Q: What does PBEsol give for Ca2Cu intermetallic (space group Pnma)?
A: The density of states within about 0.4 eV of the Fermi energy is 0.706 states/eV per atom.

Task: estimate the vdW-DF-C09 result for Y6AsBi3Sb2 (space group C2) (+3% [100] uniaxial strain, lateral dimensions fixed).
Answer: density of states within about 0.4 eV of the Fermi energy 0.175 states/eV per atom

Q: What does BEEF-vdW give for Ca2N2S (space group C2/c)?
A: The density of states within about 0.4 eV of the Fermi energy is 0.543 states/eV per atom.

Q: What does r2SCAN give for AgCo4MnSe8 (silver cobalt manganese selenide) (space group F-43m)?
A: The density of states within about 0.4 eV of the Fermi energy is 0.313 states/eV per atom, the DOS spin polarization near E_F is 35.33 % and the largest atomic spin magnetic moment is 4.068 Bohr magnetons.

Q: What does LDA give for Zn2NiIr2OsTa2 (space group C222) (P = 15 GPa)?
A: The density of states within about 0.4 eV of the Fermi energy is 0.415 states/eV per atom.

Task: estimate the LDA result for Ta3Nb5N8 (space group P3m1).
Answer: density of states within about 0.4 eV of the Fermi energy 0.137 states/eV per atom

Task: estimate the r2SCAN result for Sc5MnPd4 intermetallic (space group P4/mmm) (ISPIN = 1).
Answer: density of states within about 0.4 eV of the Fermi energy 0.847 states/eV per atom

Task: estimate the GFN1-xTB (tight binding) result for TaNb2MoS8 (space group Pmm2) (+1% uniaxial strain along [100], other dimensions held) (remark: doubtful: this method may have relaxed the cell to another structure than the given one).
Answer: density of states within about 0.4 eV of the Fermi energy 0.717 states/eV per atom and uniaxial tensile stress (negative in compression) 1.197 GPa